HCOOH on a (2×2)-O overlayer at hcp hollows on Ru(0001), θ_O = 1/4 ML, coverage 0.99 per nm², intact | vdW-DF2 | shortest interfacial O-Ru bond, adsorbate O to substrate Ru: 2.27 Å